Computed values

When a periodic (111) heterostructure of alternating SrTiO₃ and CaZrO₃ perovskite layers (1 and 1 cation planes in turn, stress-free, space group Pc, pseudocubic axes a ≤ b ≤ c, single domain at 0 K and fixed strain) is calculated with GGA-PBEsol (remark: the same calculation in r2SCAN+rVV10 missed its lab check; the cell is polar, so this may be a frozen ferroelectric's response; omits the quantum motion that keeps real SrTiO3 non-polar), the dielectric constant perpendicular to the layers from a finite difference between ±1 MV/cm is 63.4, the polarization induced by 1 MV/cm (normal to the layers, in the stiffer sense) is 5.31 μC/cm², the energy density stored at 1 MV/cm (normal to the layers, in the stiffer sense) is 2.61 J/cm³, the polarization induced by 1 MV/cm (normal to the layers, in the softer sense) is 5.74 μC/cm² and the energy density stored at 1 MV/cm (normal to the layers, in the softer sense) is 2.88 J/cm³.
We ran DFT-LDA on the perovskite phase of SrZrO₃ ((001) film, -2% epitaxial strain, P21/m phase, pseudocubic a ≤ b, monodomain, at constant strain and T = 0 K) (remark: not checked against measurements) and found that its effective out-of-plane k value over ±1 MV/cm is 39.0, its electric-field-induced polarisation normal to the film plane at 1 MV/cm is 3.36 μC/cm² and its volumetric energy storage density (ESD) at 1 MV/cm applied across the film thickness is 1.65 J/cm³.
When rutile TiO₂ with 2 Al_Ti and 1 V_O per 8-f.u. cell (one special quasirandom structure, stress-free, Cm, axes referred to ideal rutile with a ≤ b, single-domain state at 0 K, strain held fixed) is calculated with r2SCAN+rVV10 with PBEsol's Born charges and ε∞ (remark: this method missed its lab check; undoped rutile TiO2 comes out much too soft), the dielectric constant along b between fields of ±1 MV/cm is 43.8, the ΔP_b at 1 MV/cm (stiffer polarity) is 3.73 μC/cm², the b-axis energy storage density (ESD) at 1 MV/cm in the stiffer sense is 1.86 J/cm³, the induced dipole moment per unit volume at 1 MV/cm along the dielectrically softer sense of b is 3.85 μC/cm² and the W_st (1 MV/cm, E ∥ b, softer sense) is 1.93 J/cm³.
We ran DFT-LDA on Zr-substituted perovskite CaTiO₃ (3 Zr on Ti sites per 8 formula units) (single stress-free SQS, space group P1, pseudocubic axes a ≤ b ≤ c, single-domain response at 0 K and constant strain) (remark: the same calculation in r2SCAN+rVV10 missed its lab check; seems to include a switch that may be irreversible; the cell is polar, so this may be a frozen ferroelectric's response; r2SCAN+rVV10 overestimates undoped CaTiO3's permittivity) and found that its effective dielectric constant along the a axis over a ±1 MV/cm field range is 137, its field-induced polarization along a at 1 MV/cm (stiffer sense) is 6.48 μC/cm², its energy-storage density W at E = 1 MV/cm (E ∥ a, stiffer sense) is 3.06 J/cm³, its induced polarization along the a axis at 1 MV/cm for the softer field polarity is 17.54 μC/cm² and its energy storage density (ESD) at 1 MV/cm in the softer of the ±a directions is 6.81 J/cm³.
We ran GGA-PBEsol on a (100) superlattice of rutile TiO2 and SnO2 (2 and 1 cation planes in turn, stress-free, space group Pnn2, the ideal rutile cell's axes, single domain at 0 K and fixed strain) (remark: the same calculation in r2SCAN+rVV10 missed its lab check; the rutile cell can't hold a distortion that may lower it; functionals disagree on how polar it is; the cell is polar, so this may be a frozen ferroelectric's response; undoped rutile TiO2 comes out much too soft) and found that its dielectric constant perpendicular to the layers from a finite difference between ±1 MV/cm is 31.2, its polarization change ΔP_⊥ under 1 MV/cm applied normal to the layers is 2.67 μC/cm² and its energy-storage density W at E = 1 MV/cm (E ⊥ layers) is 1.34 J/cm³.
When rutile TiO₂ with 1 Mg_Ti and 1 V_O per 16-f.u. cell (clamped single-domain crystal at 0 K, lowest-energy atomic arrangement found, optimized at zero stress, space group Cm, referred to ideal rutile axes a ≤ b) is calculated with r2SCAN+rVV10 with PBEsol's Born charges and ε∞ (remark: this method missed its lab check; the cell is polar, so this may be a frozen ferroelectric's response; undoped rutile TiO2 comes out much too soft), the dielectric constant along b between fields of ±1 MV/cm is 140, the ΔP_b at 1 MV/cm (stiffer polarity) is 11.74 μC/cm², the b-axis energy storage density (ESD) at 1 MV/cm in the stiffer sense is 5.15 J/cm³, the induced dipole moment per unit volume at 1 MV/cm along the dielectrically softer sense of b is 12.96 μC/cm² and the W_st (1 MV/cm, E ∥ b, softer sense) is 5.69 J/cm³.
When Ruddlesden-Popper Sr4Ti3O10 with 4 Ca for Sr in 2 formula units (lowest arrangement found, stress-free, space group Aea2, the ideal Ruddlesden-Popper cell's axes a ≤ b, single domain at 0 K and fixed strain) is calculated with GGA-PBEsol (remark: the same calculation in r2SCAN+rVV10 missed its lab check; the Ruddlesden-Popper cell can't hold tilts that may lower it; the cell is polar, so this may be a frozen ferroelectric's response), the dielectric constant along b between fields of ±1 MV/cm is 112, the ΔP_b at 1 MV/cm (stiffer polarity) is 7.84 μC/cm², the b-axis energy storage density (ESD) at 1 MV/cm in the stiffer sense is 3.46 J/cm³, the induced dipole moment per unit volume at 1 MV/cm along the dielectrically softer sense of b is 11.89 μC/cm² and the W_st (1 MV/cm, E ∥ b, softer sense) is 6.06 J/cm³.
We ran GGA-PBEsol on the RP-type layered perovskite Sr₅Ti₄O₁₃ ((001) film at +2% biaxial strain, space group Cmc21, the ideal Ruddlesden-Popper cell's axes a ≤ b, single domain at 0 K and fixed strain) (remark: the same calculation in r2SCAN+rVV10 missed its lab check; the cell is polar, so this may be a frozen ferroelectric's response) and found that its effective out-of-plane k value over ±1 MV/cm is 36.2, its electric-field-induced polarisation normal to the film plane at 1 MV/cm is 3.12 μC/cm² and its volumetric energy storage density (ESD) at 1 MV/cm applied across the film thickness is 1.56 J/cm³.
We ran DFT-LDA on rutile TiO2 with 1 Zn for Ti and 1 O vacancy in 8 formula units (lowest arrangement found, stress-free, space group Cm, the ideal rutile cell's axes a ≤ b, single domain at 0 K and fixed strain) (remark: the same calculation in r2SCAN+rVV10 missed its lab check; the cell is polar, so this may be a frozen ferroelectric's response; undoped rutile TiO2 comes out much too soft) and found that its ΔD/(ε_0 ΔE) along c between E = ±1 MV/cm is 74.9, its polarization change ΔP from 0 to 1 MV/cm along the stiffer of the ±c directions is 6.31 μC/cm², its stored energy density at 1 MV/cm along c (stiffer field polarity) is 3.07 J/cm³, its P_ind (1 MV/cm, c axis, softer polarity) is 6.77 μC/cm² and its dielectric energy storage density at 1 MV/cm along the more polarizable of the +c and −c directions is 3.36 J/cm³.
We ran r2SCAN+rVV10 with PBEsol's Born charges and ε∞ on Al-doped rutile TiO₂ with 1 Al replacing Ti and 1 interstitial H per 8 formula units ((101) layer lattice-matched by strain to MoO₂, lowest in energy of the arrangements tried, space group P1, parent rutile cell axes, single domain under constant strain at 0 K) (remark: this method missed its lab check; for one orientation of the dopants; the cell is polar, so this may be a frozen ferroelectric's response; undoped rutile TiO2 comes out much too soft) and found that its effective out-of-plane k value over ±1 MV/cm is 69.2, its induced polarization along the film normal at E = 1 MV/cm (stiffer bias polarity) is 5.93 μC/cm² and its out-of-plane energy storage density at 1 MV/cm (stiffer polarity) is 2.94 J/cm³.
When beryllium-doped TiO₂ anatase with interstitial hydrogen (1 Be in place of Ti and 2 H_int in 16 formula units) (lowest-energy configuration found, relaxed to zero stress, space group P1, parent anatase axes with a ≤ b, single domain at 0 K and constant strain) is calculated with GGA-PBEsol (remark: the same calculation in r2SCAN+rVV10 missed its lab check), the dielectric constant along b between fields of ±1 MV/cm is 63.4, the ΔP_b at 1 MV/cm (stiffer polarity) is 5.19 μC/cm², the b-axis energy storage density (ESD) at 1 MV/cm in the stiffer sense is 2.54 J/cm³, the induced dipole moment per unit volume at 1 MV/cm along the dielectrically softer sense of b is 5.85 μC/cm² and the W_st (1 MV/cm, E ∥ b, softer sense) is 2.96 J/cm³.
When (La, Al) co-substituted perovskite SrTiO₃ (1 La on Sr sites and 1 Al on Ti sites per 4 formula units) (lowest-energy configuration found, (110) film under +2% biaxial strain, space group P1, pseudocubic axes with a ≤ b, single domain, constant strain, 0 K) is calculated with r2SCAN+rVV10 with PBEsol's Born charges and ε∞ (remark: this method missed its lab check; functionals disagree on how polar it is; for one orientation of the dopants; seems to include a switch that may be irreversible; the cell is polar, so this may be a frozen ferroelectric's response; omits the quantum motion that keeps real SrTiO3 non-polar), the effective out-of-plane k value over ±1 MV/cm is 126, the induced polarization along the film normal at E = 1 MV/cm (stiffer bias polarity) is 7.73 μC/cm² and the out-of-plane energy storage density at 1 MV/cm (stiffer polarity) is 3.68 J/cm³.
We ran r2SCAN+rVV10 with PBEsol's Born charges and ε∞ on a (001)-oriented TiO₂/GeO₂ superlattice in the rutile structure (3 and 1 cation planes in turn, stress-free, space group Amm2, the ideal rutile cell's axes a ≤ b, single domain at 0 K and fixed strain) (remark: this method missed its lab check; the cell is polar, so this may be a frozen ferroelectric's response; undoped rutile TiO2 comes out much too soft) and found that its dielectric constant perpendicular to the layers from a finite difference between ±1 MV/cm is 103, its polarization change ΔP_⊥ under 1 MV/cm applied normal to the layers is 8.99 μC/cm² and its energy-storage density W at E = 1 MV/cm (E ⊥ layers) is 4.37 J/cm³.
We ran GGA-PBEsol on BaTiO₃ in the perovskite structure with 1 vacant Ba site and 1 vacant O site for every 8 formula units (T = 0 K, single domain, strain fixed at the zero-stress geometry, most favorable configuration found, SG Cm, pseudocubic a ≤ b ≤ c) (remark: the same calculation in r2SCAN+rVV10 missed its lab check; seems to include a switch that may be irreversible; the cell is polar, so this may be a frozen ferroelectric's response) and found that its dielectric constant along b between fields of ±1 MV/cm is 213, its ΔP_b at 1 MV/cm (stiffer polarity) is 13.19 μC/cm², its b-axis energy storage density (ESD) at 1 MV/cm in the stiffer sense is 3.66 J/cm³, its induced dipole moment per unit volume at 1 MV/cm along the dielectrically softer sense of b is 24.35 μC/cm² and its W_st (1 MV/cm, E ∥ b, softer sense) is 13.81 J/cm³.
We ran DFT-LDA on rutile TiO2 ((100) film at +2% biaxial strain, space group Pnn2, the ideal rutile cell's axes, single domain at 0 K and fixed strain) (remark: the same calculation in r2SCAN+rVV10 missed its lab check; functionals disagree on how polar it is; the cell is polar, so this may be a frozen ferroelectric's response; undoped rutile TiO2 comes out much too soft) and found that its effective out-of-plane k value over ±1 MV/cm is 216, its electric-field-induced polarisation normal to the film plane at 1 MV/cm is 19.02 μC/cm² and its volumetric energy storage density (ESD) at 1 MV/cm applied across the film thickness is 8.77 J/cm³.
We ran GGA-PBEsol on (Al, Cl) co-doped rutile TiO₂ with 2 Al replacing Ti and 2 Cl replacing O in 8 formula units (clamped single-domain crystal at 0 K, lowest-energy atomic arrangement found, optimized at zero stress, space group Cm, referred to ideal rutile axes a ≤ b) (remark: the same calculation in r2SCAN+rVV10 missed its lab check; the cell is polar, so this may be a frozen ferroelectric's response; undoped rutile TiO2 comes out much too soft) and found that its ΔD/(ε_0 ΔE) along c between E = ±1 MV/cm is 44.7, its polarization change ΔP from 0 to 1 MV/cm along the stiffer of the ±c directions is 3.85 μC/cm², its stored energy density at 1 MV/cm along c (stiffer field polarity) is 1.91 J/cm³, its P_ind (1 MV/cm, c axis, softer polarity) is 3.89 μC/cm² and its dielectric energy storage density at 1 MV/cm along the more polarizable of the +c and −c directions is 1.94 J/cm³.